Computed values

- C54 titanium digermanide, +1% biaxial strain parallel to (010), zero out-of-plane strain: mBEEF mean density of states in a window of roughly ±0.2 eV centred on E_F 0.359 states/eV per atom
- Ti5WZn2 [I4/mmm]: DFT-PBEsol mean density of states in a window of roughly ±0.2 eV centred on E_F 1.392 states/eV per atom
- PdNi5 [#189]: LDA (VWN) mean density of states in a window of roughly ±0.2 eV centred on E_F 1.970 states/eV per atom, spin polarisation near the Fermi level -82.98 %, max. atomic spin moment m_s 0.683 Bohr magnetons
- Hf4Si2CO [P-3m1]: DFT-HSE06 mean density of states in a window of roughly ±0.2 eV centred on E_F 0.237 states/eV per atom, VRH shear modulus G 93.22 GPa, aggregate Young's modulus Y (VRH) 237.3 GPa, elastic tensor component C11 277.8 GPa, elastic tensor component C12 91.56 GPa, elastic tensor component C13 140.4 GPa